| crystal | system | method | remark | result |
|---|---|---|---|---|
| clean ruthenium (0001) surface | reaction Ni(dmap)2 → C10H23N2NiO2* + H* (by C-H scission; Ni(dmap)2 = bis(1-dimethylamino-2-propoxo)nickel), surface cell area 1.57 nm² | RPBE//r²SCAN+rVV10 | r2SCAN+rVV10 missed its lab check on barriers | saddle-point energy relative to the isolated reactants 0.84 eV |
| amorphous SiO2 with 4.1×10¹⁴ OH/cm² | reaction O-H* + MoO2Cl2 → O-MoO2Cl* + HCl at a full inhibitor layer of (dimethylamino)dimethyl(octyl)silane (bound by SiMe2(nOct)(NMe2) + H* → SiC10H23* + C2H7N; 2.8 per nm²), surface cell area 1.45 nm² | ωB97M-V//r²SCAN+rVV10 | not checked against measurements; an unconfirmed saddle; one patch of a glass that a learned potential made; the slab has a lower form | saddle-point energy relative to the isolated reactants 1.34 eV; barrier height measured from the adsorbed state 2.07 eV |
| amorphous Ta2O5 with 4.7 OH per nm² | reaction Ru(tmm)(CO)3 → Ru(tmm)(CO)2* + CO (Ru(tmm)(CO)3 = tricarbonyl(trimethylenemethane)ruthenium) at a full inhibitor layer of butylphosphonic acid (bound by BuPO3H2 + OH* → PC4H10O3* + H2O; 4.7 per nm²), 1.27 nm² cell | rev-vdW-DF2//r²SCAN+rVV10 | not checked against measurements; a structure isn't fully relaxed; from a constrained structure, not a true saddle; one patch of a glass that a learned potential made; other bonds change too; the inhibitors move aside, over an unknown barrier; the slab has a lower form | saddle-point energy relative to the isolated reactants 9.51 eV; barrier height measured from the adsorbed state 9.95 eV; transition-state destabilization by the inhibitor (positive if raised), inhibited minus uninhibited surface at their respective best sites 8.62 eV |
| a-Si3N4 slab terminated by NH2 (4.3 nm⁻²) and NH (4.3 nm⁻²) | reaction [C8H18O3P]* + Ru(tmm)(CO)3 → [C8H18O3P]Ru(tmm)(CO)2* + CO (Ru(tmm)(CO)3 = tricarbonyl(trimethylenemethane)ruthenium) at a full inhibitor layer of octylphosphonic acid (bound by OctPO3H2 + NH2* → PC8H18O3* + NH3; 4.3 per nm²), less one molecule per cell,, surface cell area 1.16 nm² | HSE06-D3(BJ)//r²SCAN+rVV10 | not checked against measurements; a lower path may exist; a structure isn't fully relaxed; energies may be too low, as the slab itself rearranged; from a constrained structure, not a true saddle; its edge-sharing tetrahedra may be unusually reactive; one patch of a glass that a learned potential made; the reference layer relaxed to a lower form; the slab has a lower form | saddle-point energy relative to the isolated reactants 4.65 eV; barrier height measured from the adsorbed state 5.33 eV |
| TiN(111) ending in a complete oxygen layer at the would-be nitrogen sites, with every third O atom bonded to H | reaction O-[C6H11]* + HfCl4 → O-HfCl3* + [C6H11]Cl at a full inhibitor layer of 3-hexyne (bound by hexyne + H* → C6H11*; 3.1 per nm²), surface cell area 1.62 nm² | optB88-vdW//r²SCAN+rVV10 | not checked against measurements; from a constrained structure, not a true saddle | saddle-point energy relative to the isolated reactants 3.99 eV; barrier height measured from the adsorbed state 4.55 eV |
| clean copper (111) surface | reaction Hf(NMe2)4 → C8H23HfN4* + H* (by C-H scission; Hf(NMe2)4 = tetrakis(dimethylamido)hafnium) at a full inhibitor layer of octylphosphonic acid (bound by OctPO3H2 → PC8H18O3* + ½ H2; 5.4 per nm²), less one molecule per cell,, surface cell area 1.48 nm² | rev-vdW-DF2//r²SCAN+rVV10 | not checked against measurements; from a constrained structure, not a true saddle; the inhibitors move aside, over an unknown barrier; the reference layer relaxed to a lower form | saddle-point energy relative to the isolated reactants 4.64 eV; barrier height measured from the adsorbed state 5.08 eV |
| clean molybdenum (110) surface | reaction Al(iBu)3 → Al(iBu)2* + iBu* (Al(iBu)3 = triisobutylaluminium) at a full inhibitor layer of aniline (bound by aniline → C6H6N* + ½ H2; 2.6 per nm²), surface cell area 1.54 nm² | optB88-vdW//r²SCAN+rVV10 | not checked against measurements; from a constrained structure, not a true saddle | saddle-point energy relative to the isolated reactants 2.78 eV; barrier height measured from the adsorbed state 4.10 eV; transition-state destabilization by the inhibitor (positive if raised), inhibited minus uninhibited surface at their respective best sites 5.32 eV |
| pristine cubic TaN(100), distorted | reaction Hf(NMe2)4 → C8H23HfN4* + H* (by C-H scission, with the H going to the surface's N; Hf(NMe2)4 = tetrakis(dimethylamido)hafnium), surface cell area 1.54 nm² | rev-vdW-DF2//r²SCAN+rVV10 | r2SCAN+rVV10 missed its lab check on barriers; its electronic state is in doubt; the ideal slab's distortion is peculiar to this cell | saddle-point energy relative to the isolated reactants -2.18 eV |
| hexagonal La2O3(0001) surface with a hydroxyl density of 10.0 OH/nm² | reaction Ru(tmm)(CO)3 → RuC7H6O3* (in which the surface's O-H bond parts; Ru(tmm)(CO)3 = tricarbonyl(trimethylenemethane)ruthenium) at a full inhibitor layer of aniline (bound by aniline + OH* → C6H6N* + H2O; 3.3 per nm²), surface cell area 1.20 nm² | ωB97M-V//r²SCAN+rVV10 | not checked against measurements; the inhibitors move aside, over an unknown barrier; the slab has a lower form; the surface has many forms, and lower ones may exist | saddle-point energy relative to the isolated reactants 1.20 eV; barrier height measured from the adsorbed state 1.98 eV; transition-state destabilization by the inhibitor (positive if raised), inhibited minus uninhibited surface at their respective best sites 1.21 eV |
| OH-terminated monoclinic HfO2(-111) (2.3 terminal and 2.3 bridging OH nm⁻²) | reaction MoF6 → MoF5* + F*, surface cell area 1.31 nm² | rev-vdW-DF2//r²SCAN+rVV10 | r2SCAN+rVV10 missed its lab check on barriers; a higher saddle may lie on the way; an unconfirmed saddle; other bonds change too | saddle-point energy relative to the isolated reactants -1.25 eV |
| clean iridium (111) surface | reaction MoO2Cl2 → MoO2Cl* + Cl* at a full inhibitor layer of (dimethylamino)trimethylsilane (bound by SiMe3(NMe2) → SiC5H14N* + ½ H2; 1.9 per nm²), surface cell area 1.59 nm² | r²SCAN+rVV10 | not checked against measurements; from a constrained structure, not a true saddle; the inhibitors move aside, over an unknown barrier; the top may be a constrained point on the way into the layer | saddle-point energy relative to the isolated reactants -0.29 eV; transition-state destabilization by the inhibitor (positive if raised), inhibited minus uninhibited surface at their respective best sites 2.12 eV |
| clean tungsten (110) surface | reaction [C3H4F3S]* + Hf(NMe2)4 → NMe2* + [C3H4F3S]Hf(NMe2)3 (Hf(NMe2)4 = tetrakis(dimethylamido)hafnium) at a full inhibitor layer of CF3C2H4SH (bound by CF3C2H4SH → C3H4SF3* + ½ H2; 6.1 per nm²), surface cell area 1.48 nm² | r²SCAN+rVV10 | not checked against measurements; an inhibitor lifts off the surface, over an unknown barrier; from a constrained structure, not a true saddle | saddle-point energy relative to the isolated reactants 9.35 eV; barrier height measured from the adsorbed state 9.96 eV |
| AlN(0001), with NH2 on three in four of the top Al atoms and NH3 on the rest, carrying the product of Mo(PhEt)2 → Mo(PhEt)* + PhEt | reaction Mo(PhEt)* + H2 → MoH(PhEt·H)*, surface cell area 1.00 nm² | HSE06-D3(BJ)//r²SCAN+rVV10 | not checked against measurements; a higher saddle may lie on the way; a lower path may exist; its electronic state is in doubt; the polar slab has an unscreened field; the precursor's own reaction is doubtful; the reference surface relaxed to a lower form | saddle-point energy relative to the isolated reactants 0.67 eV |
| bare NiSi(010), in the setting Pnma, whose b is the shortest axis | reaction Ru(EtCp)2 → C14H17Ru* + H* (by C-H scission; Ru(EtCp)2 = bis(ethylcyclopentadienyl)ruthenium), 1.13 nm² cell | rev-vdW-DF2//r²SCAN+rVV10 | r2SCAN+rVV10 missed its lab check on barriers; a higher saddle may lie on the way; crowded by its periodic images; the slab has a lower form | saddle-point energy relative to the isolated reactants -1.03 eV |
| amorphous Al2O3 with 7.2×10¹⁴ OH/cm² | reaction O-[C5H10F3Si]* + MoO2Cl2 → O-MoOCl2(O[C5H10F3Si])* at a full inhibitor layer of (dimethylamino)dimethyl(3,3,3-trifluoropropyl)silane (bound by SiMe2(C2H4CF3)(NMe2) + H* → SiC5H10F3* + C2H7N; 1.8 per nm²), surface cell area 1.11 nm² | rev-vdW-DF2//r²SCAN+rVV10 | not checked against measurements; one patch of a glass that a learned potential made; the slab has a lower form | saddle-point energy relative to the isolated reactants 0.76 eV; barrier height measured from the adsorbed state 1.13 eV; adsorbed-product state energy with respect to the isolated reactants -0.42 eV |
| clean cobalt (0001) surface | reaction Ru(acac)3 → C15H20O6Ru* + H* (by C-H scission; Ru(acac)3 = tris(acetylacetonato)ruthenium), surface cell area 1.47 nm² | RPBE//r²SCAN+rVV10 | r2SCAN+rVV10 missed its lab check on barriers; a higher saddle may lie on the way | saddle-point energy relative to the isolated reactants 3.24 eV |
| model native oxide of Mo: a-MoO3, 4.1 OH nm⁻² | reaction O-H* + Ru(EtCp)2 → O-Ru(EtCp)* + EtCpH (Ru(EtCp)2 = bis(ethylcyclopentadienyl)ruthenium) at a full inhibitor layer of aniline (bound by aniline + OH* → C6H6N* + H2O; 2.7 per nm²), less one molecule per cell,, surface cell area 1.46 nm² | r²SCAN+rVV10 | not checked against measurements; an unconfirmed saddle; one patch of a glass that a learned potential made | saddle-point energy relative to the isolated reactants -0.55 eV; barrier height measured from the adsorbed state 0.42 eV; transition-state destabilization by the inhibitor (positive if raised), inhibited minus uninhibited surface at their respective best sites -0.42 eV |
| w-CoO(0001) with a bridging OH density of 5.7 × 10¹⁴ cm⁻² (Co native oxide model) | reaction O-[C6H11]* + MoO2Cl2 → O-MoOCl2(O[C6H11])* at a full inhibitor layer of 3-hexyne (bound by hexyne + H* → C6H11*; 2.8 per nm²), less one molecule per cell,, surface cell area 1.40 nm² | optB88-vdW//r²SCAN+rVV10 | not checked against measurements; an unconfirmed saddle; its electronic state is in doubt; this method nearly closes the oxide's gap | saddle-point energy relative to the isolated reactants -0.30 eV; barrier height measured from the adsorbed state 1.90 eV |
| Cu2O(100) with 5.6 bridging OH per nm² (a model of copper's native oxide) | reaction O-[C6H11]* + Ru(EtCp)2 → O-Ru(EtCp)* + [C6H11]EtCp (Ru(EtCp)2 = bis(ethylcyclopentadienyl)ruthenium) at a full inhibitor layer of 3-hexyne (bound by hexyne + H* → C6H11*; 2.8 per nm²), 1.43 nm² cell | r²SCAN+rVV10 | not checked against measurements; from a constrained structure, not a true saddle | saddle-point energy relative to the isolated reactants 4.29 eV; barrier height measured from the adsorbed state 5.07 eV |
| clean platinum (111) surface | reaction Ru(acac)3 → Ru(acac)2* + acac* (Ru(acac)3 = tris(acetylacetonato)ruthenium), surface cell area 1.67 nm² | r²SCAN+rVV10 | this method missed its lab check on barriers; a higher saddle may lie on the way; its electronic state is in doubt; the saddle may be that of another motion | saddle-point energy relative to the isolated reactants -2.15 eV |
| bare Rh(111) | reaction Ru(EtCp)2 → Ru(EtCp)* + EtCp* (Ru(EtCp)2 = bis(ethylcyclopentadienyl)ruthenium) at a full inhibitor layer of butanethiol (bound by BuSH → C4H9S* + ½ H2; 7.0 per nm²), 0.99 nm² cell | r²SCAN+rVV10 | not checked against measurements; a surface atom is drawn up, over an unknown barrier; r2SCAN+rVV10's magnetism here may be an artefact; the top may be a constrained point on the way into the layer | saddle-point energy relative to the isolated reactants 4.58 eV; transition-state destabilization by the inhibitor (positive if raised), inhibited minus uninhibited surface at their respective best sites 7.08 eV |
| hydroxylated m-ZrO2(-111) surface (4.5 bridging OH/nm²) | reaction Zr(NMe2)4 → Zr(NMe2)3* + NMe2* (Zr(NMe2)4 = tetrakis(dimethylamido)zirconium) at a full inhibitor layer of butanethiol (bound by BuSH + OH* → C4H9S* + H2O; 3.0 per nm²), less one molecule per cell,, surface cell area 1.33 nm² | optB88-vdW//r²SCAN+rVV10 | not checked against measurements; a lower path may exist; the top may be a constrained point on the way into the layer; the top of the way in, as none of the reaction's own was located | saddle-point energy relative to the isolated reactants -0.99 eV; transition-state destabilization by the inhibitor (positive if raised), inhibited minus uninhibited surface at their respective best sites 0.44 eV |